Computed values

monoclinic LuGaCl6 in C2, No. 5 by rev-vdW-DF2 (remark: without LO-TO splitting) -> highest phonon wavenumber at q = 0 (without LO–TO splitting) 276 cm^-1
K2PdCd2Cl8 in C2/m by PET-OMat-S (machine-learned potential) (remark: without LO-TO splitting) -> highest phonon wavenumber at q = 0 (without LO–TO splitting) 324 cm^-1
TiS2, freestanding sheet, biaxial in-plane strain ε = +3% by DFT (PBEsol) (remark: without LO-TO splitting) -> highest phonon wavenumber at q = 0 (without LO–TO splitting) 360 cm^-1
rhombohedral Ba2SBr2 in R-3m, No. 166 by BEEF-vdW (remark: without LO-TO splitting) -> highest phonon wavenumber at q = 0 (without LO–TO splitting) 193 cm^-1
monoclinic AuAg4CuSn4 in Pm, No. 6 by SevenNet-l3i5 (machine-learned potential) (remark: without LO-TO splitting) -> highest phonon wavenumber at q = 0 (without LO–TO splitting) 151 cm^-1
orthorhombic ScWO4 in Cmmm, No. 65 by PET-OMAD-S (machine-learned potential) (remark: without LO-TO splitting) -> highest phonon wavenumber at q = 0 (without LO–TO splitting) 814 cm^-1
rhombohedral Zn2Cd3S3Te2 in R3m, No. 160 by DFT (PBEsol) (remark: without LO-TO splitting) -> highest phonon wavenumber at q = 0 (without LO–TO splitting) 309 cm^-1
trigonal Ta2MoAl8Ni in P3m1, No. 156 by EAM (force field) (remark: without LO-TO splitting) -> highest phonon wavenumber at q = 0 (without LO–TO splitting) 428 cm^-1
tetragonal MnAgTl2Te4 in I-42m, No. 121 by DFT (r2SCAN) (remark: without LO-TO splitting) -> highest phonon wavenumber at q = 0 (without LO–TO splitting) 189 cm^-1
monoclinic ScGaInBN4 in Pm, No. 6 by DFT (PBEsol) (remark: without LO-TO splitting) -> highest phonon wavenumber at q = 0 (without LO–TO splitting) 1009 cm^-1
HfTa in Pm-3m by PET-OMAD-S (machine-learned potential) (remark: without LO-TO splitting) -> highest phonon wavenumber at q = 0 (without LO–TO splitting) 140 cm^-1
cubic TiSiO4 in F-43m, No. 216 by rigid-ion Morse (force field) (remark: without LO-TO splitting) -> highest phonon wavenumber at q = 0 (without LO–TO splitting) 1057 cm^-1
tetragonal La2Ni3ZnSb4 in P-4m2, No. 115 by PET-OMat-S (machine-learned potential) (remark: without LO-TO splitting) -> highest phonon wavenumber at q = 0 (without LO–TO splitting) 222 cm^-1
tetragonal Rh5GaP in P4/mmm, No. 123 by hybrid DFT (HSE06) (remark: without LO-TO splitting) -> highest phonon wavenumber at q = 0 (without LO–TO splitting) 356 cm^-1
orthorhombic ScRu2BP in Cmcm, No. 63 by MACE-MPA-0 (machine-learned potential) (remark: without LO-TO splitting) -> highest phonon wavenumber at q = 0 (without LO–TO splitting) 862 cm^-1
orthorhombic Ga5InP4Sb2 in Pmm2, No. 25 by PET-OMat-S (machine-learned potential) (remark: without LO-TO splitting) -> highest phonon wavenumber at q = 0 (without LO–TO splitting) 354 cm^-1
triclinic C14H16N2O6 in P-1, No. 2, under an applied pressure of 4 GPa by r2SCAN+D3(BJ) (remark: without LO-TO splitting) -> highest phonon wavenumber at q = 0 (without LO–TO splitting) 3649 cm^-1
TaNb2WSe8 in Pmm2 by GFN1-xTB (tight binding) (remark: without LO-TO splitting) -> highest phonon wavenumber at q = 0 (without LO–TO splitting) 275 cm^-1
hexagonal UIr3B2 in P6/mmm, No. 191 by PET-OMat-S (machine-learned potential) (remark: without LO-TO splitting) -> highest phonon wavenumber at q = 0 (without LO–TO splitting) 656 cm^-1
rhombohedral CH6BF4N3 in R3m, No. 160, under an applied pressure of 2 GPa by rVV10 (remark: without LO-TO splitting) -> highest phonon wavenumber at q = 0 (without LO–TO splitting) 3524 cm^-1
orthorhombic Tl2BiSbO8 in Immm, No. 71 by DFT (PBEsol) (remark: without LO-TO splitting) -> highest phonon wavenumber at q = 0 (without LO–TO splitting) 659 cm^-1
tetragonal Ni4In5 in I4/mmm, No. 139 by DFT (PBEsol) (remark: without LO-TO splitting) -> highest phonon wavenumber at q = 0 (without LO–TO splitting) 198 cm^-1
trigonal InAlAs2 in P3m1, No. 156, ε_biax = -3% in the (11-20) plane by DFT-LDA (remark: without LO-TO splitting) -> highest phonon wavenumber at q = 0 (without LO–TO splitting) 369 cm^-1
CoAg in P4/nmm by DFT (r2SCAN) (remark: doubtful: it relaxed to a cell whose proportions differ from the given one's by over 8%; without LO-TO splitting) -> highest phonon wavenumber at q = 0 (without LO–TO splitting) 273 cm^-1